Calculated properties

Compound & System & Theory & Remark & Result \\
\hline
bare TiN(100) & surface Ti atom (bonded to H and 5 N; 0.1 Å above the adsorbate-free surface's top heavy atom) beside reacted EtCOOH (split into C3H5O2 (on Ti) and H (on Ti)), coverage 0.86 per nm² & PBEsol ΔSCF on r2SCAN+rVV10 geometries & its lab check passed, but had no case like this; its calibration, in a metal, may not carry over; other products may be lower & core-level Ti 2p3/2 binding energy (from the Fermi level, calibrated to one measured line) 454.90 eV \\
clean C54 TiSi₂(001) surface & surface Ti atom (bonded to 8 Si, and to S of the adsorbate; level with the adsorbate-free surface's top heavy atom) beside intact adsorbed BuSH, surface coverage 0.64 nm⁻² & r2SCAN ΔSCF on r2SCAN+rVV10 geometries & its lab check passed, but had no case like this; the thin slab distorts; the surface is metastable, as it has a lower form; its calibration, in a metal, may not carry over & core-level Ti 2p3/2 binding energy (from the Fermi level, calibrated to one measured line) 453.86 eV \\
TiN(111)/m-HfO₂(001)/TiN(111) stack & Ti atom (bonded to 3 N at 2.10 to 2.11 Å and 2 O at 2.25 to 2.26 Å; in the electrode's outer plane) in a stack & PBEsol ΔSCF on r2SCAN geometries & atoms' shifts narrowly missed their lab check; one small model of the interface & core-level Ti 2p3/2 binding energy (from the Fermi level, calibrated to one measured line) 455.22 eV; core-level Ti 2p binding-energy shift (relative to the mean line inside the electrode) -0.42 eV; initial-state part of the Ti 2p shift (relative to the mean line inside the electrode) -0.28 eV; final-state (screening) part of the Ti 2p shift (relative to the mean line inside the electrode) -0.14 eV \\
chlorinated rutile TiO2(110), with 2.6 terminal Cl and 2.6 bridging Cl per nm² & surface Ti atom (bonded to 5 O and Cl; 2.5 Å below the surface's top heavy atom; one of 7 alike) & r2SCAN ΔSCF on r2SCAN+rVV10 geometries & its lab check passed, but had no case like this; its calibration, in a metal, may not carry over; less sure for a transition metal in a compound & core-level Ti 2p3/2 binding energy (from the vacuum level, calibrated to one measured line) 464.18 eV \\